Relaxed structures from a DFT study of Be on Al's site at the threading screw (c-type) dislocation in AlN (P63mc)

They can include metastable forms and reference structures, such as a clean host or a free molecule. Learned potentials proposed many of the starting structures, and made any amorphous part.

The defect in the dipole's cell (Al335BeN336, charge -1), relaxed in r2SCAN:
672
Lattice="17.0646 -18.8737 2.4891 20.2065 18.8737 -2.4891 0 0 9.9566" pbc="T T T"
N 26.646 11.683 -1.415
N 17.378 11.67 -1.328
N 15.844 14.322 -1.316
N 20.46 11.691 -1.203
N 23.554 11.694 -1.232
N 18.91 14.404 -1.1
Al 14.226 9.886 -1.02
N 22.007 14.403 -1.048
Al 26.675 9.881 -0.87
Al 15.799 7.22 -0.821
Al 17.351 9.88 -0.762
Al 15.795 12.535 -0.822
N 20.449 17.108 -0.797
Al 25.12 7.19 -0.741
Al 20.454 9.886 -0.65
Al 23.563 9.888 -0.687
Al 25.121 12.579 -0.673
Al 17.348 4.502 -0.553
Al 18.901 7.188 -0.643
Al 22.01 7.189 -0.616
Al 18.898 12.583 -0.622
Al 22.009 12.584 -0.572
Al 20.456 4.494 -0.461
Al 23.575 4.492 -0.514
Al 17.337 15.272 -0.517
Al 20.452 15.278 -0.39
Al 18.906 1.806 -0.227
Al 22.02 1.803 -0.217
N 4.91 4.512 -0.111
N 31.185 1.861 -0.008
Al 23.526 -0.887 0.12
Al 1.798 0.89 0.086
Al 4.894 0.888 0.089
Al 35.955 0.887 0.133
N 7.978 4.617 0.095
Al 14.122 -0.927 0.202
N 9.333 2.077 0.173
N 32.831 4.52 0.212
Al 26.569 -0.93 0.309
Al 7.937 0.934 0.251
Al 32.761 0.929 0.26
N 9.595 7.207 0.402
Al 15.776 -3.587 0.494
Al 25.075 -3.6 0.532
Al 6.446 3.605 0.48
N 11.152 9.891 0.546
N 11.068 -4.5 0.602
N 11.157 4.505 0.59
N 29.787 -4.503 0.674
Al 29.692 -1.5 0.74
Al 11.062 1.502 0.673
N 29.711 4.504 0.686
Al 12.672 -3.53 0.825
Al 7.969 6.354 0.807
N 12.708 7.204 0.762
Al 26.594 -6.348 0.896
Al 31.315 3.533 0.9
Al 9.443 3.775 0.883
N 28.19 7.193 0.885
N 14.256 9.898 0.882
Al 28.071 -3.772 0.956
N 12.873 1.963 1.04
N 26.636 9.878 1.03
N 7.979 -4.485 1.057
N 31.504 -1.96 1.106
N 26.622 4.487 1.13
N 14.281 4.554 1.099
N 15.816 7.21 1.08
N 17.361 9.899 1.137
N 15.804 12.6 1.073
Al 11.139 -6.285 1.18
N 9.562 -1.736 1.224
Al 11.112 6.306 1.168
N 25.085 7.188 1.155
N 23.543 9.895 1.214
N 25.092 12.595 1.23
Al 9.581 -8.988 1.322
Al 29.736 -6.3 1.273
N 4.902 -4.476 1.348
N 28.199 1.738 1.291
N 17.347 4.473 1.347
Al 29.787 6.285 1.285
N 18.902 7.182 1.257
N 21.996 7.184 1.285
Al 12.667 8.998 1.32
N 20.451 9.894 1.25
N 18.904 12.606 1.278
N 21.998 12.602 1.328
N 20.445 4.473 1.441
N 23.544 4.476 1.389
N 17.347 15.312 1.374
Al 9.569 -3.618 1.512
N 6.429 -1.774 1.529
Al 28.228 8.983 1.47
Al 14.217 11.689 1.477
N 20.447 15.303 1.509
Al 8.021 -6.299 1.553
Al 31.33 -3.677 1.634
N 34.403 -1.746 1.631
N 15.771 1.749 1.582
N 25.068 1.775 1.576
Al 28.212 3.62 1.587
Al 12.701 3.682 1.56
Al 14.233 6.344 1.578
Al 26.666 6.299 1.643
Al 15.784 9.006 1.624
N 3.348 -1.769 1.669
N 18.882 1.768 1.674
N 21.988 1.77 1.685
Al 25.109 8.984 1.722
Al 17.337 11.689 1.75
Al 26.656 11.652 1.668
Al 15.76 14.39 1.736
Al 17.334 6.295 1.816
Al 18.893 8.988 1.803
Al 22.002 8.989 1.838
Al 23.556 11.684 1.845
Al 6.471 -3.608 1.917
Al 15.772 3.605 1.917
Al 20.446 6.291 1.917
Al 23.556 6.293 1.866
Al 20.446 11.687 1.873
N 17.306 -0.931 1.993
N 20.427 -0.925 1.985
N 23.531 -0.931 2.025
N 1.793 0.925 1.987
N 4.898 0.931 1.994
N 35.942 0.933 2.028
Al 25.11 3.608 1.97
Al 18.88 14.385 1.976
Al 22 14.38 2.028
Al 3.358 -3.599 2.076
N 14.098 -0.976 2.121
N 7.942 0.944 2.116
Al 18.885 3.598 2.079
Al 21.997 3.598 2.095
Al 7.883 -0.883 2.224
N 26.574 -0.939 2.172
Al 32.771 -0.941 2.247
Al 10.675 -0.717 2.202
Al 14.138 0.944 2.189
N 32.737 0.979 2.179
N 18.865 -14.374 2.325
N 18.874 -3.612 2.257
N 21.986 -3.615 2.281
Al 4.892 -0.908 2.336
Al 29.312 0.719 2.27
Al 17.318 0.906 2.338
Al 26.521 0.888 2.28
Al 20.434 17.072 2.273
N 15.743 -14.368 2.419
N 20.425 -6.3 2.432
N 15.756 -3.62 2.389
N 25.098 -3.621 2.437
Al 1.797 -0.905 2.375
Al 35.952 -0.904 2.373
Al 20.432 0.905 2.373
Al 23.527 0.907 2.367
N 10.97 1.001 2.434
N 6.467 3.626 2.385
N 17.316 -11.675 2.506
N 20.422 -11.668 2.477
N 18.873 -8.987 2.483
N 21.972 -8.979 2.548
N 17.325 -6.304 2.484
N 23.544 -6.303 2.536
N 29.602 -1 2.501
N 23.52 -11.644 2.602
N 15.776 -9 2.627
N 14.203 -11.669 2.689
N 25.094 -8.996 2.736
N 14.21 -6.337 2.687
N 12.64 -3.68 2.73
Al 15.746 -1.775 2.73
Al 18.872 -1.79 2.667
Al 21.977 -1.789 2.688
Al 3.348 1.788 2.672
N 9.549 3.7 2.742
N 8.018 6.331 2.707
N 26.644 -6.326 2.795
N 28.176 -3.697 2.815
Al 25.061 -1.788 2.82
Al 6.43 1.792 2.773
Al 34.386 1.776 2.779
N 31.286 3.686 2.805
Al 17.316 -15.286 2.871
Al 20.416 -15.286 2.852
N 12.647 -8.989 2.885
Al 20.426 -4.493 2.914
Al 14.213 -15.284 3.04
Al 18.874 -12.583 3.027
N 11.078 -11.674 2.996
Al 17.334 -4.494 2.967
Al 23.526 -4.489 3.004
Al 9.489 1.854 3.046
Al 4.898 4.5 2.963
Al 15.785 -12.58 3.133
Al 21.956 -12.572 3.079
Al 20.398 -9.868 3.144
Al 18.881 -7.212 3.104
Al 21.966 -7.182 3.096
N 11.087 -6.3 3.081
Al 28.12 -1.852 3.111
N 11.155 6.281 3.069
Al 17.362 -9.878 3.181
Al 23.496 -9.866 3.225
N 9.537 -8.987 3.22
Al 15.801 -7.207 3.19
N 29.777 -6.279 3.174
Al 14.248 -4.541 3.176
Al 7.969 4.53 3.226
Al 32.895 4.543 3.249
N 29.739 6.305 3.186
N 12.707 8.975 3.221
Al 14.248 -9.882 3.326
Al 25.061 -7.2 3.282
Al 26.597 -4.523 3.298
Al 12.73 -1.959 3.318
Al 12.68 -12.574 3.378
N 9.425 -3.723 3.382
Al 31.37 1.963 3.385
N 28.195 8.993 3.37
N 14.263 11.677 3.374
Al 26.623 -9.875 3.476
Al 12.689 -7.2 3.477
N 7.958 -6.329 3.454
N 31.295 -3.524 3.532
N 12.67 3.527 3.458
N 28.073 3.727 3.456
N 14.248 6.275 3.472
N 26.611 6.334 3.544
Al 9.556 7.197 3.473
N 15.807 8.979 3.522
Al 11.133 -9.891 3.624
Al 28.179 -7.188 3.587
N 25.083 8.997 3.623
Al 11.115 9.89 3.626
N 17.366 11.682 3.646
N 26.637 11.672 3.569
N 15.831 14.387 3.62
Al 11.106 -4.513 3.667
Al 11.07 4.5 3.686
N 17.349 6.27 3.715
N 18.906 8.977 3.702
N 21.998 8.985 3.74
N 23.549 11.7 3.746
Al 9.573 -7.207 3.839
Al 29.697 -4.494 3.77
N 6.428 -3.577 3.827
N 10.964 -1.371 3.8
N 15.788 3.564 3.808
Al 29.75 4.515 3.752
N 20.446 6.274 3.817
N 23.537 6.28 3.769
N 20.456 11.692 3.775
N 29.607 1.373 3.867
N 25.075 3.578 3.88
Al 12.658 7.192 3.851
N 18.909 14.398 3.879
N 22.009 14.404 3.93
N 3.338 -3.573 3.976
N 18.888 3.573 3.977
N 21.985 3.573 3.995
Al 28.222 7.206 3.954
Al 14.222 9.885 3.96
N 7.903 -0.868 4.071
N 14.129 0.869 4.103
N 26.547 0.871 4.128
Al 26.667 9.878 4.112
Al 15.787 12.575 4.132
Al 7.97 -4.593 4.173
Al 9.288 -2.053 4.205
N 4.878 -0.878 4.235
N 32.756 -0.865 4.162
N 17.312 0.876 4.232
Al 14.197 4.488 4.152
Al 26.613 4.593 4.246
Al 15.775 7.191 4.157
Al 25.094 7.219 4.239
Al 17.338 9.882 4.211
N 20.466 17.105 4.175
Al 31.092 -1.763 4.328
N 1.787 -0.88 4.274
N 35.941 -0.875 4.266
N 20.429 0.879 4.272
N 23.52 0.876 4.267
Al 12.465 1.768 4.262
Al 27.929 2.055 4.271
Al 18.886 7.187 4.332
Al 20.447 9.887 4.327
Al 23.554 9.897 4.292
Al 25.12 12.583 4.306
Al 4.901 -4.502 4.426
Al 17.315 4.492 4.422
Al 21.996 7.193 4.363
Al 18.896 12.58 4.356
Al 22.006 12.587 4.407
Al 20.435 4.495 4.517
Al 23.542 4.501 4.467
Al 17.344 15.267 4.46
N 15.81 -1.827 4.625
N 18.899 -1.814 4.566
N 22.014 -1.813 4.589
N 3.377 1.808 4.572
Al 15.711 1.801 4.601
Al 20.456 15.277 4.585
Al 6.431 -1.807 4.665
N 25.153 -1.81 4.723
Al 34.343 -1.798 4.651
N 6.515 1.809 4.675
Al 18.866 1.803 4.744
Al 25.068 1.807 4.712
N 34.444 1.828 4.674
N 17.31 -15.26 4.77
N 20.423 -15.262 4.752
N 20.447 -4.508 4.814
Al 3.342 -1.805 4.752
Al 21.98 1.804 4.768
N 14.194 -15.251 4.935
N 18.876 -12.58 4.923
N 17.337 -4.517 4.864
N 23.572 -4.501 4.907
N 9.697 1.858 4.903
N 4.937 4.499 4.867
N 15.77 -12.565 5.03
N 21.976 -12.562 4.978
N 20.389 -9.857 5.023
N 18.887 -7.244 4.983
N 22.001 -7.185 4.993
N 28.334 -1.859 4.969
N 17.378 -9.869 5.059
N 23.53 -9.869 5.122
N 15.786 -7.223 5.084
N 14.267 -4.613 5.071
Al 17.354 -0.89 5.065
Al 20.449 -0.891 5.063
Al 23.563 -0.887 5.11
Al 1.817 0.889 5.064
Al 4.932 0.884 5.077
Al 35.991 0.889 5.099
N 8.056 4.516 5.117
N 32.91 4.622 5.146
Al 17.306 -17.085 5.175
N 14.224 -9.869 5.222
N 25.111 -7.201 5.179
N 26.689 -4.518 5.19
N 12.914 -2.073 5.151
Al 14.313 -0.934 5.229
Al 26.759 -0.925 5.237
Al 8.125 0.926 5.18
N 31.554 2.081 5.219
N 12.656 -12.531 5.269
Al 18.894 -3.596 5.337
Al 32.95 0.934 5.288
Al 18.871 -14.382 5.403
N 26.663 -9.885 5.375
N 12.651 -7.201 5.379
Al 21.991 -3.593 5.358
N 9.609 7.194 5.371
Al 15.776 -14.38 5.497
N 11.098 -9.883 5.525
N 28.236 -7.201 5.486
Al 20.411 -6.32 5.511
Al 15.804 -3.611 5.455
Al 25.101 -3.584 5.528
Al 6.473 3.585 5.473
N 11.155 9.882 5.526
Al 17.353 -11.653 5.582
Al 20.404 -11.644 5.552
Be 18.883 -9 5.619
Al 21.926 -8.978 5.624
Al 17.37 -6.33 5.557
Al 23.529 -6.286 5.619
N 11.09 -4.499 5.567
N 11.178 4.501 5.58
Al 23.498 -11.661 5.688
Al 15.848 -9.002 5.7
N 9.54 -7.197 5.739
N 29.808 -4.503 5.665
Al 11.186 -1.5 5.652
Al 29.827 1.505 5.719
N 29.732 4.508 5.653
N 12.704 7.19 5.748
Al 14.25 -11.663 5.76
Al 25.064 -8.987 5.813
Al 14.281 -6.352 5.782
Al 9.576 3.531 5.803
Al 8.01 6.298 5.777
Al 26.635 -6.296 5.867
Al 12.806 -3.772 5.86
Al 28.205 -3.529 5.879
Al 31.449 3.777 5.935
N 28.189 7.21 5.856
N 14.26 9.88 5.859
Al 12.698 -8.993 5.961
N 9.375 -1.959 6.018
N 14.268 4.486 6.035
N 26.646 9.901 6.012
N 15.844 12.541 6.033
Al 11.134 -11.674 6.081
Al 11.137 -6.302 6.145
N 7.967 -4.55 6.078
N 28.015 1.964 6.084
N 15.811 7.187 6.053
N 25.081 7.212 6.14
N 17.369 9.873 6.11
N 12.685 1.739 6.201
N 26.611 4.556 6.151
Al 11.109 6.285 6.158
N 18.905 7.176 6.234
N 20.455 9.891 6.229
N 23.545 9.905 6.193
N 25.105 12.608 6.205
Al 9.583 -8.99 6.296
Al 29.733 -6.284 6.263
N 4.901 -4.469 6.326
N 31.32 -1.736 6.269
N 17.347 4.476 6.326
Al 29.784 6.307 6.252
N 21.998 7.184 6.264
Al 12.669 8.986 6.298
N 18.917 12.594 6.258
N 22.007 12.603 6.307
N 20.45 4.471 6.419
N 23.546 4.473 6.367
Al 28.235 8.999 6.448
Al 14.234 11.668 6.443
N 17.38 15.297 6.37
Al 9.548 -3.679 6.538
N 15.82 1.776 6.506
Al 12.679 3.619 6.49
Al 14.227 6.299 6.531
N 20.469 15.302 6.485
Al 8.016 -6.34 6.556
Al 31.308 -3.617 6.565
N 34.451 -1.774 6.555
N 6.478 -1.746 6.561
N 25.117 1.748 6.608
N 18.9 1.771 6.646
Al 28.19 3.682 6.612
Al 26.662 6.344 6.645
Al 15.785 8.986 6.597
Al 26.68 11.688 6.646
N 3.365 -1.766 6.653
N 22.006 1.767 6.67
Al 25.113 9.005 6.705
Al 17.36 11.653 6.727
Al 15.842 14.282 6.735
Al 17.336 6.293 6.794
Al 23.56 6.295 6.845
Al 18.901 8.978 6.781
Al 22.008 8.989 6.817
Al 23.568 11.692 6.823
Al 6.477 -3.603 6.896
Al 15.778 3.609 6.894
Al 25.119 3.605 6.95
Al 20.45 6.289 6.895
Al 20.458 11.682 6.852
N 17.35 -0.929 6.971
N 20.456 -0.924 6.964
N 23.577 -0.932 7.005
N 1.82 0.925 6.965
N 4.942 0.932 6.973
N 35.987 0.932 7.005
Al 18.912 14.373 6.956
Al 22.019 14.381 7.007
N 17.326 -17.062 7.074
Al 3.363 -3.596 7.058
N 14.305 -0.94 7.093
N 8.15 0.978 7.1
Al 18.891 3.599 7.054
Al 22.005 3.597 7.077
N 18.89 -3.612 7.238
N 26.783 -0.976 7.157
Al 8.112 -0.943 7.168
Al 30.209 -0.715 7.248
Al 11.576 0.719 7.181
Al 14.366 0.885 7.201
Al 26.749 0.945 7.225
N 32.945 0.941 7.152
N 18.88 -14.378 7.305
N 22.004 -3.613 7.258
Al 4.93 -0.906 7.318
Al 32.998 -0.885 7.258
Al 35.991 -0.906 7.346
Al 17.357 0.908 7.312
Al 20.474 17.07 7.258
N 15.768 -14.362 7.397
N 18.88 -8.995 7.443
N 20.444 -6.298 7.412
N 15.778 -3.621 7.361
N 25.122 -3.619 7.423
N 11.276 -0.998 7.413
Al 1.815 -0.905 7.353
Al 20.452 0.906 7.351
Al 23.567 0.906 7.35
N 6.491 3.619 7.369
N 17.326 -11.687 7.484
N 20.436 -11.688 7.456
N 21.993 -8.985 7.526
N 17.326 -6.301 7.46
N 23.555 -6.301 7.519
N 29.917 1.003 7.48
N 23.546 -11.677 7.585
N 15.776 -8.986 7.603
Al 18.9 -1.789 7.647
Al 3.375 1.787 7.647
N 14.226 -11.639 7.661
N 25.103 -9.004 7.711
N 14.225 -6.323 7.683
N 12.697 -3.695 7.719
Al 15.818 -1.791 7.749
Al 22.005 -1.789 7.662
Al 6.502 1.773 7.709
N 9.607 3.682 7.709
N 8.035 6.338 7.669
Al 17.332 -15.286 7.848
Al 20.434 -15.29 7.828
N 26.661 -6.34 7.758
N 28.235 -3.682 7.784
Al 25.134 -1.771 7.756
Al 34.458 1.792 7.799
N 31.343 3.701 7.794
N 12.65 -8.979 7.863
Al 17.346 -4.497 7.935
Al 20.44 -4.493 7.887
Al 4.913 4.486 7.946
Al 14.237 -15.269 8
Al 18.883 -12.588 8.002
N 11.091 -11.659 7.984
Al 20.406 -9.876 8.041
Al 18.889 -7.221 8
N 11.091 -6.275 8.046
Al 23.54 -4.484 7.985
Al 12.758 -1.851 8.024
Al 15.793 -12.576 8.102
Al 21.972 -12.587 8.055
Al 17.366 -9.879 8.079
Al 21.976 -7.188 8.071
Al 31.399 1.856 8.09
N 11.16 6.301 8.06
Al 23.512 -9.885 8.195
N 9.542 -8.967 8.198
Al 15.811 -7.202 8.173
N 29.782 -6.304 8.165
Al 14.277 -4.525 8.202
Al 26.626 -4.539 8.227
Al 7.999 4.54 8.155
N 29.742 6.284 8.152
N 12.71 8.985 8.198
Al 14.256 -9.863 8.3
Al 25.071 -7.206 8.25
Al 9.518 1.96 8.296
Al 32.922 4.528 8.277
N 28.199 8.982 8.349
N 14.267 11.672 8.345
Al 12.719 -12.519 8.363
Al 12.691 -7.189 8.449
N 31.448 -3.725 8.435
N 9.578 -3.522 8.436
Al 28.15 -1.958 8.363
N 12.823 3.725 8.361
N 14.29 6.329 8.433
Al 26.626 -9.889 8.451
N 7.999 -6.27 8.451
N 28.224 3.527 8.51
N 26.651 6.278 8.54
Al 9.56 7.198 8.457
N 15.82 8.994 8.498
Al 11.135 -9.875 8.605
Al 28.183 -7.198 8.571
Al 11.143 4.513 8.646
N 25.097 8.983 8.603
Al 11.116 9.883 8.604
Al 11.178 -4.496 8.664
Al 29.771 -4.512 8.73
Al 29.822 4.499 8.749
N 17.363 6.279 8.697
N 23.552 6.271 8.744
N 18.915 8.974 8.683
N 22.005 8.981 8.718
Al 9.591 -7.186 8.83
N 6.46 -3.561 8.787
N 29.913 -1.37 8.845
N 11.283 1.375 8.778
N 15.82 3.578 8.805
N 25.108 3.565 8.841
N 20.458 6.272 8.796
Al 12.676 7.205 8.818
Al 28.238 7.191 8.944
N 3.36 -3.571 8.957
N 14.345 0.871 9.048
N 18.911 3.574 8.954
N 22.008 3.572 8.975
Al 8.052 -4.485 9.131
N 8.12 -0.865 9.083
N 32.974 -0.869 9.106
N 26.763 0.868 9.14
Al 31.591 -2.052 9.25
Al 9.786 -1.765 9.241
N 4.936 -0.875 9.211
N 35.999 -0.875 9.246
N 17.37 0.879 9.212
N 23.578 0.876 9.243
Al 12.96 2.055 9.184
Al 26.694 4.488 9.204
Al 14.279 4.594 9.152
N 1.819 -0.879 9.252
N 20.461 0.881 9.251
Al 28.426 1.767 9.307
Al 4.933 -4.49 9.402
N 18.871 -1.808 9.548
N 3.349 1.812 9.546
Al 6.538 -1.799 9.581
N 21.986 -1.812 9.561
N 6.438 1.827 9.605
Al 15.818 1.808 9.642
Al 25.176 1.8 9.628
N 17.323 -15.259 9.75
N 20.437 -15.262 9.729
Al 3.383 -1.803 9.723
N 15.732 -1.808 9.652
N 25.075 -1.825 9.652
Al 34.451 -1.805 9.691
N 34.368 1.813 9.702
N 17.31 -4.499 9.841
N 20.431 -4.498 9.79
N 14.214 -15.249 9.906
N 18.878 -12.575 9.905
N 18.875 -7.191 9.921
N 23.544 -4.509 9.885
N 12.547 -1.855 9.882
N 15.766 -12.566 10.005
N 21.988 -12.575 9.956
N 17.322 -9.884 9.995
N 20.432 -9.883 9.959
N 21.986 -7.191 9.972
Al 20.43 -0.889 10.041
N 23.534 -9.882 10.094
N 15.765 -7.196 10.072
N 26.609 -4.617 10.124
N 14.189 -4.514 10.094
Al 17.316 -0.885 10.054
Al 17.333 -17.084 10.156
N 14.211 -9.869 10.201
N 25.086 -7.231 10.15
N 27.966 -2.076 10.196
N 12.667 -12.543 10.263
N 12.637 -7.193 10.348
Al 18.877 -3.585 10.314
Al 21.976 -3.587 10.336
Al 18.881 -14.384 10.382
N 26.663 -9.888 10.354
Al 15.784 -14.378 10.473
Al 20.424 -11.673 10.532
N 11.094 -9.883 10.503
N 28.222 -7.208 10.473
Al 17.342 -6.289 10.541
Al 20.418 -6.287 10.487
Al 17.336 -11.674 10.562
Al 18.88 -8.982 10.552
Al 21.958 -8.982 10.604
Al 23.519 -6.292 10.592
Al 14.249 -11.664 10.749
Al 23.509 -11.67 10.659
Al 15.804 -8.988 10.687
N 9.543 -7.191 10.727
Al 25.06 -9.003 10.792
Al 14.237 -6.298 10.754
Al 12.688 -8.984 10.942
Al 11.133 -11.679 11.055
N 17.298 -17.062 12.058
